Task: estimate the DFT-r2SCAN result for SnGeTe2 (space group Cm).
Answer: theoretical min. direct gap 0.573 eV

Q: What does DFT-HSE06 give for Sc4In3YN8 (space group Pm) (+1.6% biaxial strain in the (001) plane)?
A: The theoretical min. direct gap is 2.175 eV.

Task: estimate the DFT-HSE06 result for Na2Li2TeSe3 (space group P3m1).
Answer: theoretical min. direct gap 0.898 eV

Task: estimate the HSEsol result for a sheet of GeSe (+1% biaxial strain in its plane).
Answer: theoretical min. direct gap 1.317 eV